First-principles data

| Crystal | System | Theory | Atomic-sphere-projected spin magnetic moment of the boron at 3.34 fs into the trajectory [μB] | Atomic-sphere-projected spin magnetic moment of the boron at 6.62 fs into the trajectory [μB] | Atomic-sphere-projected spin magnetic moment of the boron at 10.61 fs into the trajectory [μB] | Atomic-sphere-projected spin magnetic moment of the boron at 15.41 fs into the trajectory [μB] | Atomic-sphere-projected spin magnetic moment of the boron at 20.91 fs into the trajectory [μB] | Atomic-sphere-projected spin magnetic moment of the boron at 28.61 fs into the trajectory [μB] |
|---|---|---|---|---|---|---|---|---|
| free monolayer of h-BN | recoil ejection of B from the surface, kick 25° from the outward normal at a random open azimuth to the B atom, which has 3 B-N bonds to the surface and is outermost, 4.06 nm² cell at 0 K, one trajectory after a recoil of 21.0 eV | r²SCAN molecular dynamics | 0.00 | 0.35 | 0.24 | 0.02 | 0.03 | 0.10 |